Computed values

| crystal | space group | system | theory | remark | result |
|---|---|---|---|---|---|
| SrTi2O5 | Cmcm | (010) surface plane, terminated by 2 O, with Sr beneath, from the bulk band edges | DFT (r2SCAN) | - | conduction band minimum below the vacuum level 3.3 eV |
| Ir3Si7 | Im-3m | (211) surface plane, terminated by 4 Si, with 2 Si beneath, from the bulk band edges | DFT (r2SCAN) | - | IP 5.0 eV |
| Bi2ZnF12 | P-1 | (001) surface plane, F-terminated, with F and F beneath | r²SCAN+rVV10 | - | surface energy per unit area 0.2 J m-2 |
| K2Ni(H2P2O7)2·2H2O | P-1 | (100) surface, ending in H (out of HO) over O (out of HO) and K, from the bulk band edges | r²SCAN+U | - | conduction band minimum below the vacuum level 1.6 eV |
| zinc oxalate (ZnC2O4) | P2_1/c | O monovacancy, site 4e at 0.36 0.71 0.64, in the growth that favours it most | r²SCAN with HSE06 band edges | further charges may be stable | defect formation energy E^f for a mid-gap Fermi level 2.52 eV |
| tetragonal lanthanum vanadate | I4_1/amd | (110) surface plane, terminated by 2 O, with LaV beneath | DFT (r2SCAN) | - | vertical relaxation of surface oxygen (negative towards the centre of the slab) -0.01 Å |
| Hf2RhIrAs2 | Pm | Se on As's site, site 1b at 0.12 0.5 0.88, in the growth that favours it most | r²SCAN with HSE06 band edges | - | formation energy at the VBM for charge state +1 0.81 eV; formation energy at the VBM for charge state 0 1.37 eV |
| germanium (Ge) | - | interstitial O complexed with a single vacancy | hybrid DFT (HSE06) | - | pair binding energy (V_Ge^× + O_i^× → (V_Ge–O_i)^×, positive = bound) 1.52 eV; pair binding energy (V_Ge′ + O_i^× → (V_Ge–O_i)′, positive = bound) 1.38 eV; pair binding energy (V_Ge′′ + O_i^× → (V_Ge–O_i)′′, positive = bound) 1.14 eV |
| lithium hexafluoroaluminate (Li3AlF6) | Pna2_1 | Li monovacancy, site 4a at 0.13 0.65 0.49 | r²SCAN with HSE06 band edges | further charges may be stable | (-/0) thermodynamic transition level above the valence band edge 3.01 eV; (-/0) thermodynamic transition level below the conduction band edge 7.69 eV |
| ordered Hf0.75Zr0.25O2 | P-1 | neutral Hf monovacancy, site 2i at 0.22 0.21 0.48, Hf-rich | DFT (r2SCAN) | - | change in total magnetization 0.0 Bohr magnetons |
| B2 TiRu | Pm-3m | neutral Ti vacancy, Ti-rich | DFT (r2SCAN) | - | formation enthalpy 4.0 eV |
| CmHAt2 | P6_3/mmc | - | r²SCAN+rVV10 | - | electron affinity EEA of the free-standing monolayer 3.11 eV; layer thickness z_max − z_min from atomic coordinates 4.48 Å; single-layer strain on separation from the parent crystal 0.0 %; center-to-center distance between adjacent layers in the bulk 7.99 Å; nearest atom-pair distance across the interlayer gap 4.24 Å |
| NaRhZrO4 | Imma | Zr on Rh's site, in the growth that favours it most | r²SCAN with HSE06 band edges | - | formation energy at the VBM for charge state +1 -1.10 eV; formation energy at the VBM for charge state 0 0.85 eV; formation energy at the VBM for charge state -1 3.09 eV |
| B1 zinc oxide | - | (210) surface plane, terminated by half a layer of ZnO, with ZnO beneath | DFT (r2SCAN) | - | vertical relaxation of surface zinc (negative towards the centre of the slab) -0.08 Å; vertical relaxation of surface oxygen (negative towards the centre of the slab) 0.02 Å |
| monoclinic hafnium oxide | P2_1/c | interstitial H complexed with an O monovacancy | hybrid DFT (HSE06) | - | μ_spin(q = +3) 0 Bohr magnetons; μ_spin(q = -1) 0 Bohr magnetons; μ_spin(q = -2) 1 Bohr magnetons |
| tetragonal strontium magnesium molybdate | - | Nb atom occupying a Mo lattice site | r²SCAN with HSE06 band edges | - | (-/0) thermodynamic transition level above the valence band edge 0.92 eV; (-/0) thermodynamic transition level below the conduction band edge 2.62 eV |